First-principles data

* strontium platinum uranium oxide SrPtUO6 in P-31c: r2SCAN number of electrons in occupied 5d states per Pt atom 7.6, centre of gravity of the occupied Pt 5d states with respect to the top of the valence band -3.93 eV, number of electrons in occupied 6d states per U atom 1.6, centre of gravity of the occupied U 6d states with respect to the top of the valence band -4.30 eV, number of electrons in occupied 5f states per U atom 2.5, centre of gravity of the occupied U 5f states with respect to the top of the valence band -2.41 eV